## C$_{15}$H$_{15}$N$_{5}$O$_{2}$ in P$\bar{1}$
r2SCAN+rVV10 results
nearest-neighbour H–O distance: 0.98 angstrom
nearest-neighbour H–N distance: 1.03 angstrom
nearest-neighbour C–H distance: 1.08 angstrom
nearest-neighbour C–N distance: 1.32 angstrom

## C13H10Cl2N2PtS in P-1
r2SCAN+rVV10 results
nearest-neighbour H–C distance: 1.08 angstrom
d$_{NN}$(N–N): 1.28 angstrom
nearest-neighbour N–C distance: 1.37 angstrom
d$_{NN}$(C–C): 1.38 angstrom
nearest-neighbour C–Cl distance: 1.74 angstrom
nearest-neighbour C–S distance: 1.78 angstrom

## V$_{2}$Si$_{2}$O$_{7}$ in P$\bar{1}$
r2SCAN+U results
nearest-neighbour Si–O distance: 1.59 angstrom
nearest-neighbour V–O distance: 1.96 angstrom

## SrPtAl6 in P4/mmm
DFT (r2SCAN) results
nearest-neighbour Pt–Al distance: 2.57 angstrom
d$_{NN}$(Al–Al): 2.59 angstrom
nearest-neighbour Sr–Al distance: 3.32 angstrom